r²SCAN gives Ni2Cu3Al3 (space group P-62m) a unit-cell parameter a of 6.490 angstrom and a lattice parameter c of 2.702 angstrom.
GGA-PBEsol predicts that the (010) RbInP surface (space group C2/m) (10.4-Å-thick slab) has a VBM depth below vacuum of 2.8 eV.
r²SCAN predicts that the (010) SrW₂O₆ surface (space group C2/m) (17.6-Å-thick slab) has a CBM depth below vacuum of 4.6 eV.
LDA predicts that a 2D slab of BiSF (space group Pnma) (number of layers: 2) has a VBM depth below vacuum of 6.3 eV.